| compound | space group | system | theory | remark | result |
|---|---|---|---|---|---|
| cubic lanthanum sesquioxide | - | point defect Pd_i | DD-RSH-CAM | a further charge may be stable; a lower state may be missing; a charge may not be stable; this method missed its lab check | minimum stable charge state -4 e |
| splitting of surface-bound WO2F2 into adsorbed WO2F and one fluorine adatom on the silicon-terminated (112) face of tetragonal WSi2 precovered with 4.8 oxygen atoms per square nanometer | - | slab cell with a surface area of 1.24 nm² | harmonic transition-state theory on RPBE//rev-vdW-DF2 | the barrier may be too high, as the path starts above the reactants' lowest state; the saddle has no imaginary mode on a rigid slab; the surface itself rearranges; any barrier to entering the layer is left out | common logarithm of the reaction probability per surface collision from the gas phase at 300 °C, layer blocking not included 0.0 |
| 5-atom molybdenum nucleus on the clean monoclinic ZrO2(-111) surface | - | - | r2SCAN+rVV10 | this method missed its lab check; reactions weren't searched for, so a lower one may exist | energy of the surface-bond-breaking configuration relative to the lowest-energy intact configuration 0.04 eV |
| alpha-aluminum(III) oxide | R-3c | point defect As_O, uncharged, spin moment 1 μB per defect, 1e20 defects per cm³ | PBEsol (partly with r2SCAN force constants) + T-matrix and Boltzmann transport | the same calculation in r2SCAN missed its lab check; leaves out scattering by the defect's spin or reorientation | avg. phonon-defect scattering rate (ΔIFC only, f = 2 THz) 2.5 ns⁻¹; avg. phonon-defect scattering rate (ΔIFC only, f = 3 THz) 18 ns⁻¹; avg. phonon-defect scattering rate (ΔIFC only, f = 4 THz) 150 ns⁻¹; avg. phonon-defect scattering rate (ΔIFC only, f = 6 THz) 220 ns⁻¹; avg. phonon-defect scattering rate (ΔIFC only, f = 8 THz) 190 ns⁻¹; avg. phonon-defect scattering rate (ΔIFC only, f = 12 THz) 210 ns⁻¹ |